First-principles data

ZnGa2SnN4 (I-4), neutral Sn antisite on the Ga site (site 1 of 2), 40-site supercell | HSE06 hybrid DFT | theoretical largest energy gap near the Fermi level 1.689 eV | theoretical E_LUMO − E_HOMO 0.000 eV